Computed values

According to r2SCAN+rVV10, NaGdF4 (P3) has a mass density of 5.77 g cm⁻³, a decomposition energy ΔEd (compound minus competing phases) of -30 meV/atom and an atomization energy per atom of 5.50 eV/atom.
At the r2SCAN meta-GGA level, Rh₃CdB (No. 221) shows a mass density of 10.35 g cm⁻³, a decomposition energy ΔEd (compound minus competing phases) of 24 meV/atom, an atomization energy per atom of 4.95 eV/atom and a total density of states (TDOS) at EF of 0.82 per eV per atom.
At the r2SCAN meta-GGA level, LiTaS₃ (No. 12) shows a mass density of 5.36 g cm⁻³ and an atomization energy per atom of 4.85 eV/atom.
At the r2SCAN meta-GGA level, Sr2BN2(N3) (P2/m) shows a mass density of 3.22 g cm⁻³ and an atomization energy per atom of 4.95 eV/atom.